Simulation summary

| crystal | symmetry | case | functional | remark | result | observed |
|---|---|---|---|---|---|---|
| V5Mo | C2/m | - | PBEsol+DMFT | - | largest lasting magnetic moment of any d shell in the paramagnetic regime 0.309 Bohr magnetons; maximum short-time (τ = 0) d-shell moment 1.912 Bohr magnetons; m*/m_band 1.319 | - |
| wurtzite MgTe | P63mc | -1.5% biaxial strain in the (0001) plane | r2SCAN meta-GGA | - | out-of-plane strain ε_⊥ for the (0001) orientation 1.215 % | - |
| AuAg3 | #194 | - | LAK | - | average DOS within approximately ±0.2 eV of the Fermi level 0.267 states/eV per atom | - |
| Au3AgNi2 | #123 | - | MACE-MPA-0 (machine-learned potential) | - | K_0 132 GPa | - |
| Ir4Bi4Se3S | #146 | - | PET-OMAD-S (machine-learned potential) | - | V/N 20.4 A^3/atom | - |
| Cd3HgS4 | #215 | - | revM11 | - | calculated energy band gap 6.10 eV | - |
| H2HgF4 | #12 | under an applied pressure of 1.5 GPa | HSE06+D3 | - | calculated energy band gap 4.32 eV | - |
| HgAlGaSe2 | C2/m | - | GGA-PBEsol | - | formation energy from the elements -0.44 eV per atom | - |
| CsPbSbBr6 | #149 | - | PBEsol+D3(BJ) | doubtful: it includes the strain energy of another functional's geometry | formation energy from the elements -1.19 eV per atom | - |
| PbO2 | #141 | - | AM05 | - | average DOS within approximately ±0.4 eV of the Fermi level 0.762 states/eV per atom | - |
| TaPd2In | P4/mmm | - | HSE06 hybrid DFT | without LO-TO splitting | top zone-centre optical mode 182 cm⁻¹ | - |
| Ca2Pt2Ga | #71 | - | HSE12 | without LO-TO splitting | top zone-centre optical mode 225 cm⁻¹ | - |
| YNi2Zn3 | P6/mmm | - | GGA-PBEsol | - | average DOS within approximately ±0.2 eV of the Fermi level 0.634 states/eV per atom; Voigt–Reuss–Hill shear modulus 56.75 GPa; Hill-averaged Young's modulus 147.4 GPa; c11 186.0 GPa; c12 72.48 GPa; c13 94.79 GPa | - |
| SiGe5P8 | Cc | - | r2SCAN meta-GGA | doubtful | hole eff. mass (directional harmonic avg.) 0.625 m0 | - |
| LiTcF6 | #225 | - | AM05 | - | V/N 15.2 A^3/atom | - |
| In8NP7 | P-4m2 | - | r2SCAN meta-GGA | without LO-TO splitting | top zone-centre optical mode 452 cm⁻¹ | - |
| Pd3In | #221 | uniaxial [110] strain of +1.6% | HSE06 hybrid DFT | - | V/N 16.1 A^3/atom | - |
| Pd2Ag2Al | I4/mmm | - | PET-MAD-S 1.6 (machine-learned potential) | - | V/N 15.6 A^3/atom | - |
| Ge3S4Se2 | P3m1 | - | rVV10 | - | formation energy from the elements -0.21 eV per atom | - |
| Ag3InGa2O6 | C2/m | - | r2SCAN meta-GGA | - | formation energy from the elements -1.35 eV per atom | - |
| MgNiAgIn | #216 | - | SCAN | - | V/N 16.2 A^3/atom | - |
| TaVGa | Imma | -1% biaxial strain in the (100) plane | GGA-PBEsol | - | average DOS within approximately ±0.2 eV of the Fermi level 0.719 states/eV per atom; strain energy E_s 3.230 meV per atom; average in-plane stress (tensile positive) -3.470 GPa | - |
| TiZrNi2 | Amm2 | - | GGA-PBEsol | - | formation energy from the elements -0.41 eV per atom | - |
| In | #63 | - | GGA-PBEsol | - | lattice parameter a 3.535 Å; unit-cell edge length b 5.527 Å; cell length c 5.281 Å; density ρ 7.392 g/cm^3; mean nearest-neighbor separation 3.254 Å | In (face-centred tetragonal, I4/mmm): density 7.31 g/cm³ (293 K) |
| CdWN2 | #186 | - | r2SCAN meta-GGA | - | formation energy from the elements -0.20 eV per atom | - |
| Ga2B2P3Sb | #160 | - | HSE06 hybrid DFT | - | calculated energy band gap 1.26 eV | - |
| InAlSb2 | C222 | - | DFT-LDA | doubtful: it includes the strain energy of another functional's geometry | formation energy from the elements 0.01 eV per atom | - |
| Sr2PtCuP2 | #38 | - | GGA-PBEsol | - | V/N 20.8 A^3/atom | - |
| AlB4N5 | #119 | uniaxial [110] strain of -1% | r2SCAN meta-GGA | - | calculated energy band gap 3.76 eV | - |
| MgAgSn2 | #123 | - | PET-OMAD-S (machine-learned potential) | - | lowest zone-center optical phonon frequency (negative if imaginary) 33.59 cm⁻¹ | - |
| LiHfNO | #59 | - | r2SCAN meta-GGA | doubtful: two programs disagree under PBEsol | formation energy from the elements -2.37 eV per atom | - |
| BaIrNiAu | #160 | - | MACE-MPA-0 (machine-learned potential) | - | K_0 69 GPa | - |